First-principles data

crystal; space group; case; theory; remark; result
Hf3Ti3C2N4; Cm; Pb substituting for Ti (next to 1 C and 5 N), 1 in 9; PBEsol; -; DOS near E_F (about ±0.4 eV) 0.280 states/eV per atom
Si4C3Ge; Pmm2; Ga substituting for Si (next to 2 C), 1 in 16; LDA; -; DOS near E_F (about ±0.4 eV) 0.072 states/eV per atom
AuTlGa; Imma; -; PBE; -; DOS near E_F (about ±0.4 eV) 0.338 states/eV per atom
NbTaN2; #25; -; PBE; -; "DOS near E_F (about ±0.4 eV) 0.090 states/eV per atom; modulus of rigidity (Hill average) 232.7 GPa; VRH-averaged elastic modulus E 564.5 GPa; polycrystalline Poisson's ratio ν (Hill average) 0.213"
ZrHfCN; #160; neutral vacancy on the N sublattice, calculated in a cell of 28 atoms; PBEsol; -; DOS near E_F (about ±0.4 eV) 0.232 states/eV per atom
ZrTi2N3; P-3m1; neutral Zr vacancy, 24-atom cell; rSCAN; -; DOS near E_F (about ±0.4 eV) 0.361 states/eV per atom
Hf2CSn MAX phase; #194; Y substitutional on Hf, x_Y = 6.25%; PBEsol; -; DOS near E_F (about ±0.4 eV) 0.321 states/eV per atom
HfBaCCl; #160; neutral Cl on the C site, calculated in a cell of 28 atoms; PBE; -; DOS near E_F (about ±0.4 eV) 0.379 states/eV per atom
TaNbC; P3m1; -; PBE; -; DOS near E_F (about ±0.4 eV) 0.378 states/eV per atom
AlGaNP; #25; neutral vacancy on the Ga sublattice, calculated in a cell of 32 atoms; PBE; doubtful; DOS near E_F (about ±0.4 eV) 0.159 states/eV per atom
SnTiSe; #156; In substitutional on Sn, x_In = 25%; PBE; -; DOS near E_F (about ±0.4 eV) 0.617 states/eV per atom
ZrGeSi; #22; -; r2SCAN; -; DOS near E_F (about ±0.4 eV) 0.303 states/eV per atom
VTiSi4; #13; neutral vacancy on the Ti sublattice, calculated in a cell of 24 atoms; WC; -; DOS near E_F (about ±0.4 eV) 0.337 states/eV per atom
B3N2P; P3m1; C substituting for N (site 2 of 2), 1 in 8; PW91; -; DOS near E_F (about ±0.4 eV) 0.043 states/eV per atom
MoWC; #18; neutral vacancy on the W sublattice, calculated in a cell of 24 atoms; r2SCAN; -; DOS near E_F (about ±0.4 eV) 0.478 states/eV per atom
ScV2N2Br; P-6m2; -; PBEsol; -; DOS near E_F (about ±0.4 eV) 0.773 states/eV per atom